DFT results

The band of the antisymmetric Si-O stretch of O bonded to two Si (one mode per cell) at the reacting site before the step O-SiMe3* + [AlMe2(OiPr)]2 → O-Al2Me3(OiPr)2* + SiMe4 (earlier: SiMe3(NMe2) binds at O-H and loses NMe2 as HNMe2) on SiO₂(101) (α-cristobalite, 4.9 single silanols/nm²) (lateral cell size 1.6 nm²) was studied in rev-vdW-DF2, where its mean length of the stretching bonds equals 1.640 Å.